Calculated properties

Within WC, BaB₃C₅ in No. 38 is found to have a DOS near E_F (about ±0.2 eV) of 0.068 states/eV per atom.

Within PBE, Sr₂ZrNbO₆ in No. 123 (at 16 gigapascals) is found to have a DOS near E_F (about ±0.2 eV) of 0.200 states/eV per atom.

Within PBE, TaRu2Al in P4/mmm is found to have a DOS near E_F (about ±0.2 eV) of 0.239 states/eV per atom, a ⟨v_F⟩ of 4.530 10⁵ m/s, a Voigt–Reuss–Hill shear modulus of 120.2 GPa, a Young's modulus (Voigt–Reuss–Hill average) of 306.9 GPa, an elastic constant C11 of 396.4 GPa and an elastic constant C12 of 148.2 GPa.

RuNiGeSi in P4mm was studied in revTPSS, where its DOS near E_F (about ±0.2 eV) equals 0.354 states/eV per atom and its ⟨v_F⟩ equals 4.798 10⁵ m/s.

NiCuAl in No. 107 (+2% equibiaxial strain in (100)) was studied in PBEsol, where its DOS near E_F (about ±0.2 eV) equals 0.454 states/eV per atom, its ⟨v_F⟩ equals 6.235 10⁵ m/s and its elastic strain energy equals 1.026 meV/atom.

Within PBE, HgSnSTe in No. 123 is found to have a DOS near E_F (about ±0.2 eV) of 0.386 states/eV per atom and a ⟨v_F⟩ of 6.533 10⁵ m/s.

Within PBE, Sn₄PbSi₃ in No. 25 (lattice parameters set to Sn₄GeSi₃ values) is found to have a DOS near E_F (about ±0.2 eV) of 0.123 states/eV per atom.

MoP in P-6m2 (-0.5% biaxial strain in the (0001) plane) was studied in PBE+D2, where its DOS near E_F (about ±0.2 eV) equals 0.388 states/eV per atom, its ⟨v_F⟩ equals 6.243 10⁵ m/s, its elastic strain energy equals 0.860 meV/atom and its mean in-plane stress σ_∥ (positive = tensile) equals -2.019 GPa.